Compound; Symmetry; Theory; Formation enthalpy [eV per atom]
Na2PdI6; #225; PET-OMat-S (machine-learned potential); -0.66
NaHgP; #186; DFT-r2SCAN; -0.26